* Cu at the Σ3 (111)[1-10] symmetric tilt grain boundary in bcc Ta, one solute atom per 0.76 nm²: DFT-r2SCAN (remark: not checked against measurements; the host has moments that may be an artifact) energy change on moving the solute from a substitutional site in bulk Ta to the free-surface site where cleavage leaves it -1.03 eV